Crystal & Symmetry & lab value & Method & CBM effective mass [mₑ] \\
\hline
minium (Pb$_3$O$_4$) & - & - & r2SCAN & 0.42 \\
Cd$_2$ZnGe$_3$O$_9$ & #147 & - & r2SCAN & 0.25 \\
LiSi$_2$P$_3$ & #9 & - & r2SCAN & 0.35 \\
AgAuCl4 & C2/c & - & r2SCAN & 1.22 \\
Li$_2$HfBr$_6$ & #12 & - & r²SCAN+rVV10 & 1.92 \\
CdSbS2Br & C2/m & - & r²SCAN+D4 & 0.44 \\
gamma-Si$_3$N$_4$ & #227 & Si3N4 (amorphous): electron mass = 0.5 m_e (film, approximate value) & r2SCAN & 0.40 \\
NaScSe$_2$ & #166 & - & r2SCAN & 0.64 \\
CrSe & #66 & - & r²SCAN+rVV10 & 1.39 \\
double perovskite Ba2MgWO6 & Fm-3m & - & r2SCAN & 1.19 \\
SnO & #45 & - & r²SCAN+rVV10 & 0.50 \\
CaPbTeO$_6$ & #149 & - & r2SCAN & 0.44 \\
Cu$_3$In$_3$Se$_4$Br$_4$ & #81 & - & r²SCAN+rVV10 & 0.16 \\
Sr$_3$SnSe$_2$S$_2$ & #42 & - & r²SCAN, without spin-orbit coupling & 0.27 \\
Tl$_2$NiMnO$_6$ & #14 & - & r²SCAN+U & 0.30 \\
PtGeSe & #146 & - & r²SCAN+rVV10 & 0.31 \\
Ba2YAuO6 & Fm-3m & - & r2SCAN & 0.56 \\
HgPtO$_2$ & #12 & - & r²SCAN+D4 & 1.02 \\
LiSnN & #166 & - & r²SCAN+rVV10 & 0.45 \\
Li$_3$AgSe$_2$ & #72 & - & r2SCAN & 0.42 \\
PtSnS & #146 & - & r²SCAN+rVV10 & 0.86 \\
Sr$_2$PbO$_4$ & #139 & - & r2SCAN & 0.43 \\
Ag3TeI & Pmmn & - & r²SCAN+rVV10 & 0.18 \\
GaSe & #12 & GaSe (phase not stated): electron mass = 1.6 m_e (along c) & r²SCAN+rVV10 & 0.36 \\